Calculated properties

Q: What does MACE-MPA-0 (machine-learned potential) give for Cd6ZnTe7 (space group Cm)?
A: The energy of formation is -0.49 eV per atom.

Q: What does GGA-PBE give for Rb3AgCr2O8 (space group P-3m1)?
A: The energy of formation is -1.81 eV per atom.

Q: What does rev-vdW-DF2 give for SnGe3Se4 (space group P21/m)?
A: The energy of formation is -0.29 eV per atom.

Task: estimate the PET-OMat-S (machine-learned potential) result for InGa3Al2As6 (space group Pm).
Answer: energy of formation -0.35 eV per atom

Task: estimate the MACE-MPA-0 (machine-learned potential) result for SiGe (space group P1).
Answer: energy of formation 0.18 eV per atom

Task: estimate the GGA-PBEsol result for La3YO6 (space group P3m1).
Answer: energy of formation -3.48 eV per atom

Q: What does r²SCAN give for BaSrZrSnO6 (space group Pmmm) (remark: doubtful: it includes the strain energy of another functional's geometry)?
A: The energy of formation is -3.07 eV per atom.

Q: What does LAK give for a free-standing 2D crystal of Sn2SSe (space group P21/m) (1 ML) (remark: doubtful: it includes the strain energy of another functional's geometry)?
A: The energy of formation is -0.38 eV per atom.

Q: What does GGA-PBE give for Zn3CdTe2Se2 (space group Fmm2)?
A: The energy of formation is -0.55 eV per atom.

Task: estimate the GGA-PBE result for Mo3W3CoIr (space group R3).
Answer: energy of formation 0.02 eV per atom

Q: What does PET-OMAD-S (machine-learned potential) give for In2AlP2As (space group P3m1)?
A: The energy of formation is -0.28 eV per atom.

Q: What does rSCAN give for LuBiV2O8 (space group I-4) (remark: doubtful: it includes the strain energy of another functional's geometry)?
A: The energy of formation is -2.71 eV per atom.